Calculated properties

When a substitutional Zn atom paired with a Co interstitial defect in elemental silicon (Si) (charge 0, spin 1/2, about Cs symmetry, nucleus: Si with 4 Si at 2.34 to 2.36 Å, 4.8 Å from the atom with the most spin) is calculated with PBEsol on HSE06 geometries (remark: the ground state is unsure; may be spin-contaminated), the spin-up minus spin-down electron count in the atom's Voronoi cell is -0.013 electrons.

We ran DFT (PBEsol) on the band of the rock of CH3 bonded to C (mixed with the twist of CH2 bonded to C and Zn; the highest in wavenumber of 4 such; one mode per cell) at the reacting site after the step ZnEt2 → ZnEt* + Et* on Ru(0001), with a quarter layer of O in hcp hollows (2×2) (1.0 nm² cell) (remark: such values missed their lab check in r2SCAN+rVV10; the product may have lower forms) and found that its harmonic vibrational wavenumber ν̃ is 1190 1/cm.

When thermal ALD of Rh on Rh(100) from Rh(cod)Cp, then H2 (doses: 10 Pa for 2 s then 100 Pa for 10 s, with 5 s purges, cod: 1,5-cyclooctadiene) is calculated with a mean-field microkinetic model on rev-vdW-DF2 (worse than guessing on published processes) (remark: this model missed its lab check; the model has no sink for the precursor's carbon, so any that stays limits growth; no growth of Rh; that may be false, as this functional puts deposition too far uphill), the net Rh growth per cycle at 100 °C is 0.0055 atoms/nm², the net Rh growth per cycle at 300 °C is 0.083 atoms/nm² and the net Rh growth per cycle at 400 °C is 0.10 atoms/nm².

We ran ωB97X-D3(BJ) on the gas-phase reaction MoO(CH3O)Cl3 + CH3OH → MoO(CH3O)2Cl2 + HCl and found that its first reactant's reacting Mo–Cl bond length is 2.30 Å, its Mayer bond order of the reacting Mo-Cl bond in the first reactant is 1.00, its Hirshfeld atomic charge on molybdenum in reactant 1 is 0.86 e, its r(H-O) for the reacting bond of reactant 2 is 0.96 Å and its Mayer's bond order for the reacting hydrogen-oxygen bond in the second-listed reactant is 0.98.